Compound  Symmetry  System  Theory  Remark  Top optical phonon [cm⁻¹]
Zr₂SSeTe₂  P3m1  +0.8% [112̄0] uniaxial strain  rVV10  without LO-TO splitting  291
Rb2PbCd2S4  C2/m  -  PET-MAD-S 1.6 (machine-learned potential)  without LO-TO splitting  289